At the r2SCAN, with independent particles level, hexagonal Th6Sn2As [P-62m] shows a film extinction coefficient at 365 nm of 2.50 and a Re(ñ) of the film at 365 nm of 2.11.
At the r2SCAN with the gap of HSE06, with independent particles level, orthorhombic BaGd2Se4 [Pnma] shows a film extinction coefficient at 365 nm of 0.49 and a Re(ñ) of the film at 365 nm of 3.31.
According to r2SCAN with the gap of HSE06, with independent particles, La5Si3N9 [Cmce] has a film extinction coefficient at 365 nm of 0.13 and a Re(ñ) of the film at 365 nm of 3.12.
At the r2SCAN, with independent particles level, HfMoAl [Cmcm] shows a film extinction coefficient at 365 nm of 2.97 and a Re(ñ) of the film at 365 nm of 2.40.
At the r2SCAN, with independent particles level, orthorhombic LaNb8O14 [Pbam] shows a film extinction coefficient at 365 nm of 1.29 and a Re(ñ) of the film at 365 nm of 2.38.
At the r2SCAN, with independent particles level, tetragonal Pr2BiTe [I4_1/amd] shows a film extinction coefficient at 365 nm of 1.73 and a Re(ñ) of the film at 365 nm of 2.78.
At the r2SCAN, with independent particles level, orthorhombic Zr2Se [Pnnm] shows a film extinction coefficient at 365 nm of 2.54 and a Re(ñ) of the film at 365 nm of 2.45.
At the r2SCAN+rVV10 with the gap of HSE06, with independent particles level, monoclinic Cu3In3O8 [P2_1/c] shows a film extinction coefficient at 365 nm of 0.91 and a Re(ñ) of the film at 365 nm of 2.14.
According to r2SCAN, with independent particles, orthorhombic Y6Al3O [Cmc2_1] has a film extinction coefficient at 365 nm of 2.07 and a Re(ñ) of the film at 365 nm of 1.87.
According to r2SCAN, with independent particles, Fe4Zn [R-3m] has a film extinction coefficient at 365 nm of 2.90 and a Re(ñ) of the film at 365 nm of 2.49.
At the r2SCAN+rVV10, with independent particles level, orthorhombic Er2NiIn2Sn4 [Cmmm] shows a film extinction coefficient at 365 nm of 3.21 and a Re(ñ) of the film at 365 nm of 2.22.
According to r2SCAN, with independent particles, hexagonal YCo3Ni2 [P6/mmm] has a film extinction coefficient at 365 nm of 2.90 and a Re(ñ) of the film at 365 nm of 1.73.
At the r2SCAN with the gap of HSE06, with independent particles level, tetragonal BaMn2As2 [I4/mmm] shows a film extinction coefficient at 365 nm of 1.89 and a Re(ñ) of the film at 365 nm of 3.20.
According to r2SCAN, with independent particles, Ta2CrB2 [P4/mbm] has a film extinction coefficient at 365 nm of 2.58 and a Re(ñ) of the film at 365 nm of 3.27.
At the r2SCAN, with independent particles level, tetragonal LaZn9Al2 [I4_1/amd] shows a film extinction coefficient at 365 nm of 3.98 and a Re(ñ) of the film at 365 nm of 1.68.
At the r2SCAN, with independent particles level, tetragonal Ta4Nb4W [I4/mmm] shows a film extinction coefficient at 365 nm of 2.96 and a Re(ñ) of the film at 365 nm of 2.84.
According to r2SCAN, with independent particles, Dy3Pd2Ge3 [Cmcm] has a film extinction coefficient at 365 nm of 2.07 and a Re(ñ) of the film at 365 nm of 2.59.
At the r2SCAN with the gap of HSE06, with independent particles level, trigonal CaMg2N2 [P-3m1] shows a film extinction coefficient at 365 nm of 0.08 and a Re(ñ) of the film at 365 nm of 2.65.
According to r2SCAN, with independent particles, TbScGe [I4/mmm] has a film extinction coefficient at 365 nm of 1.91 and a Re(ñ) of the film at 365 nm of 2.35.
According to r2SCAN, with independent particles, triclinic Ti8GeSi7 [P-1] has a film extinction coefficient at 365 nm of 2.07 and a Re(ñ) of the film at 365 nm of 2.70.
At the r2SCAN, with independent particles level, VAs6O12 [R-3] shows a film extinction coefficient at 365 nm of 1.02 and a Re(ñ) of the film at 365 nm of 2.08.
According to r2SCAN+rVV10, with independent particles, cubic Sc3Te3Se [I4_132] has a film extinction coefficient at 365 nm of 1.48 and a Re(ñ) of the film at 365 nm of 2.88.
According to r2SCAN, with independent particles, L10 NiPt [P4/mmm] has a film extinction coefficient at 365 nm of 3.08 and a Re(ñ) of the film at 365 nm of 1.62.
At the r2SCAN, with independent particles level, hexagonal LiGaGe [P6_3mc] shows a film extinction coefficient at 365 nm of 3.92 and a Re(ñ) of the film at 365 nm of 3.50.
At the r2SCAN, with independent particles level, cubic NaSr7 [Fm-3m] shows a film extinction coefficient at 365 nm of 1.48 and a Re(ñ) of the film at 365 nm of 0.58.
According to r2SCAN with the gap of HSE06, with independent particles, rhombohedral Ba6Ni5O15 [R32] has a film extinction coefficient at 365 nm of 0.10 and a Re(ñ) of the film at 365 nm of 2.62.
At the r2SCAN+rVV10, with independent particles level, hexagonal LaCuIn [P-62m] shows a film extinction coefficient at 365 nm of 2.50 and a Re(ñ) of the film at 365 nm of 2.07.
At the r2SCAN, with independent particles level, Mo5As4 [I4/m] shows a film extinction coefficient at 365 nm of 2.88 and a Re(ñ) of the film at 365 nm of 3.20.
At the r2SCAN, with independent particles level, tetragonal Ho2SbO2 [I4/mmm] shows a film extinction coefficient at 365 nm of 0.56 and a Re(ñ) of the film at 365 nm of 2.82.
At the r2SCAN+rVV10, with independent particles level, LaHg2Te [Cmcm] shows a film extinction coefficient at 365 nm of 2.48 and a Re(ñ) of the film at 365 nm of 2.59.
According to r2SCAN with the gap of HSE06, with independent particles, wolframite-type MnMoO4 has a film extinction coefficient at 365 nm of 1.40 and a Re(ñ) of the film at 365 nm of 2.44.
At the r2SCAN with the gap of HSE06, with independent particles level, Lu3AlO6 [R-3] shows a film extinction coefficient at 365 nm of 0.00 and a Re(ñ) of the film at 365 nm of 1.97.